At the HSE06 hybrid DFT level, ZnSe (zinc monoselenide) (remark: or more) shows a least vertical distance from the electrons' band to the next, near its edge, in HSE06 of 3 eV.
At the r²SCAN+rVV10 level, the Ag2BaS2(0001) [P-3m1]/YTaO4(010) [P2/c] interface shows a work of separation of 0.493 J/m², a shortest distance across of 2.41 Å and an interface dipole of 0.342 eV.